[r2SCAN] Au4MnS4 (space group I-42m): density of states within about 0.2 eV of the Fermi level = 0.506 states/eV per atom, spin polarisation near the Fermi level = 31.56 %, largest spin moment on one atom = 4.113 μB
[HSE06] AlBi2Se4 (space group R-3m), in the unit cell of InBi2Se4: density of states within about 0.2 eV of the Fermi level = 0.444 states/eV per atom
[r2SCAN] NbPtGa (space group P-62m): density of states within about 0.2 eV of the Fermi level = 0.631 states/eV per atom
[HSE06] BaRh3Cu2 (space group P6/mmm): density of states within about 0.2 eV of the Fermi level = 0.685 states/eV per atom, shear modulus (Hill average) = 45.60 GPa, Young's modulus (Hill average) = 121.6 GPa, elastic constant C11 = 174.0 GPa, elastic constant C12 = 108.2 GPa, elastic constant C13 = 83.98 GPa
[HSE06] Ti3Nb3Au2 (space group R32): density of states within about 0.2 eV of the Fermi level = 0.343 states/eV per atom
[r2SCAN] Ti3Ta2N4 (space group C2/m), at 4 GPa: density of states within about 0.2 eV of the Fermi level = 0.381 states/eV per atom, shear modulus (Hill average) = 147.1 GPa, Young's modulus (Hill average) = 379.5 GPa, Poisson's ratio (Hill average) = 0.290, longitudinal speed of sound in a polycrystal = 7.152 km/s, transverse speed of sound in a polycrystal = 3.890 km/s
[WC] SrRhO3 (space group P6_3/mmc): density of states within about 0.2 eV of the Fermi level = 0.469 states/eV per atom
[LDA] V2CO (space group P6_3/mmc): density of states within about 0.2 eV of the Fermi level = 0.625 states/eV per atom
[r²SCAN+SOC] La3RhTe2 (space group I4/mmm): density of states within about 0.2 eV of the Fermi level = 0.695 states/eV per atom
[LDA] Sc3CoPt2 (space group P4/mmm), 4 GPa: density of states within about 0.2 eV of the Fermi level = 0.650 states/eV per atom
[AM05] SnAg2SbBi2 (space group Cm): density of states within about 0.2 eV of the Fermi level = 0.370 states/eV per atom
[r²SCAN-L] ZrIr3Ga2 (space group P4/mmm), at 5 GPa: density of states within about 0.2 eV of the Fermi level = 0.345 states/eV per atom